orthorhombic Cu1 Sc1 Se1 Sr1 Te2 (space group Cmcm, #63) by HSE06 -> calculated lowest direct bandgap 1.46 eV, calculated band gap with SOC 0.85 eV, calculated smallest direct gap including spin–orbit coupling (SOC) 1.27 eV